Computed values

Within HSE06, P replacing O in NbHfBa2O6 (space group I4/mmm) (site fraction 1/18) is found to have a DOS within ~0.4 eV of E$_{F}$ of 0.170 states/eV per atom.
Within HSE06, the (001) surface of SrLaCo (space group Cmcm) (5.9 Å film) is found to have a computed energy band gap of 0.0 eV.
Pd3AgTe (space group P21/m) was studied in PBEsol, where its ΔH$_{f}$ equals -0.2 eV atom⁻¹.
NaBeP (100) (space group P4/nmm) (7.5 Å film) was studied in WC, where its computed energy band gap equals 1.2 eV.